Calculated properties

Crystal & System & Theory & Lattice thermal conductivity κ$_{L}$ in the a direction [W/m·K] & Lattice thermal conductivity along the b axis [W/m·K] & κ$_{lat}$ (c axis) [W/m·K] \\
\hline
olivine-type LiInSiO$_{4}$ & at T = 300 K & r²SCAN & 3.3 & 4.5 & 4.0 \\